Simulation summary

- P substituting for Si at the Σ9 (221)[1-10] symmetric tilt grain boundary in fluorite CoSi2, Si substitutional site, 2.8 Å off the boundary plane, 1 solute/1.27 nm²: r²SCAN (remark: not checked against measurements) ΔE_seg from a substitutional site in bulk CoSi2 (negative = attractive) -0.14 eV
- S substituting for Si at the coincidence interface of Si-terminated CoSi2(111) with β-Si3N4(0001), one solute atom per 0.49 nm², matched at 4:1 surface cells, rotated by 0°, Si3N4 strained by -1.2% and -1.2%: GGA-PBEsol (remark: not checked against measurements; an idealized interface, with no sites tried inside the Si3N4) ΔE_seg for the lowest-energy segregation site, bulk CoSi2 substitutional reference (negative = attractive) -0.07 eV